hybrid DFT (HSE06) run on NaAs4O6Cl (Cm, monoclinic) finished: calculated Eg = 4.6 eV
hybrid DFT (HSE06) run on Ag3PSe4 (Pmn21, orthorhombic) finished: calculated Eg = 1.4 eV
HSE06+D3 run on CuAlS2 (copper aluminum disulfide) (Cm, monoclinic) finished: calculated Eg = 2.3 eV; vs measured: CuAlS2 (chalcopyrite, I-42d): band gap 3.49 eV
hybrid DFT (HSE06) run on chalcopyrite lithium aluminum telluride finished: calculated Eg = 3.1 eV
evGW0 run on defect chalcopyrite mercury thiogallate finished: calculated Eg = 3.2 eV; vs measured: band gap 2.84 eV (single crystal, photoelectric measurements)
hybrid DFT (HSE06) run on CsCd4P3 (P4/mmm, tetragonal) finished: calculated Eg = 1.2 eV
DFT (r2SCAN) run on Pb3(AsO4)2 (lead(II) arsenate) (R-3m, rhombohedral) finished: calculated Eg = 3.5 eV
hybrid DFT (HSE06) run on TlH4F5 (I41/a, tetragonal) finished: calculated Eg = 6.5 eV
DFT (r2SCAN) run on Al2V2Re2O15 (R-3, rhombohedral) finished: calculated Eg = 3.3 eV
DFT (PBEsol) run on Ca2ErCu3 (Amm2, orthorhombic) (remark: 4f levels left out) finished: calculated Eg = 0.0 eV
DFT (r2SCAN) run on Lu5Pt2Sn (I4/mcm) finished: calculated Eg = 0.0 eV
hybrid DFT (HSE06) run on Cu2TiF6 (P-31m, trigonal) finished: calculated Eg = 2.0 eV